Computed values

Q: What does DFT-PBEsol give for half-Heusler LiInSn?
A: The lattice constant a is 6.673 Å.
Experiment gives it a = 6.676 Å (MgAgAs type).

Q: What does RPBE give for (11-21)[1-100] symmetric tilt grain boundary in hcp Hf (remark: not checked against measurements)?
A: The work of separation is 3.23 J/m².

Task: estimate the HSE06-D3(BJ)//r2SCAN+rVV10 result for the reaction [C4H8O]H* + Hf(NMe2)4 → [C4H8O]Hf(NMe2)3* + HNMe2 (Hf(NMe2)4 = tetrakis(dimethylamido)hafnium) at a full inhibitor layer of butanal (bound by butanal + H* → C4H9O*; 3.0 per nm²) on hydroxylated monoclinic ZrO2(-111) facet bearing 4.5 bridging OH groups per square nanometer (A = 1.33 nm² per cell) (remark: not checked against measurements; the top may be a constrained point on the way into the layer).
Answer: transition-state energy (relative to the separated reactants) -0.06 eV

Task: estimate the LDA on rescaled PBEsol geometries result for a (331)-oriented surface of N1 Ti1 (space group No. 225) (unreconstructed vicinal with (111) terraces ending in N, minimum-energy edge termination in PBEsol with chemical potentials halfway between their limits, least coordinated site 3-coordinate N, 0.67 N missing per repeat compared with bulk and terraces) (remark: not checked against measurements).
Answer: work function 4.53 eV
When N1 Ti1 (Fm-3m) is measured, the work function is 4.5 eV.